Computed values

r2SCAN gives Lu on the Hf site (4-fold site) in hafnium silicide (Hf₃Si₂) (P4/mbm) (1 in every 24 substituted) a density of electronic states g(E) within roughly 0.4 eV on either side of the Fermi level of 0.630 states/eV per atom.
optPBE-vdW gives manganese iron nickel arsenide (Mn₈FeNi₃As₄) (P4̄3m) a density of electronic states g(E) within roughly 0.4 eV on either side of the Fermi level of 0.885 states/eV per atom, a spin polarization near the Fermi level of 22.20 % and a max. atomic spin moment m_s of 2.781 μB.